Computed values

## rutile-type zirconium oxide
HSE06@PBE results
calculated bandgap energy: 5.52 eV
experiment: ZrO2 (phase not stated): band gap = 5.7 eV (approximate)

## rhombohedral Cd₂SbCl (R-3m, #166)
PET-OMAD-S (machine-learned potential) results
C11: 38.40 GPa
C12: 55.84 GPa
C13: 36.17 GPa
C33: 54.80 GPa
C44: 1.82 GPa